{"formula": "a-SiO₂ (4.1 OH/nm²)", "case": "reaction [C6H4N3]* + Ru(tmm)(CO)3 → [C6H4N3]Ru(tmm)(CO)2* + CO (Ru(tmm)(CO)3 = tricarbonyl(trimethylenemethane)ruthenium) at a full inhibitor layer of benzotriazole (bound by benzotriazole + OH* → C6H4N3* + H2O; 2.1 per nm²), 1.45 nm² supercell, gas pressure 10 Pa", "xc": "transition-state theory on rev-vdW-DF2//r²SCAN+rVV10", "remark": "not checked against measurements; from a constrained structure, not a true saddle; one patch of a glass that a learned potential made; the slab has a lower form; the true top may be higher; with estimated vibrations", "Arrhenius activation energy of the surface reaction starting from the adsorbed state at 250 °C [eV]": 1.15, "log10[k(250 °C)/s⁻¹] for the adsorbed precursor state reacting": 0.8, "log10 of the reactive sticking coefficient at 250 °C": -11.0}